Computed values

formula	symmetry	method	remark	energy of formation [eV per atom]
Mg2BeHgZn2S6	C2, no. 5	PET-OMAD-S (machine-learned potential)	-	-0.9
CdHgZn2S4	I-4, no. 82	DFT-LDA	doubtful: it includes the strain energy of another functional's geometry	-0.7
Hf2GaP	P63/mmc, no. 194	MACE-MPA-0 (machine-learned potential)	-	-0.8
MgZrCu	P4/nmm, no. 129	PET-OMat-S (machine-learned potential)	-	-0.1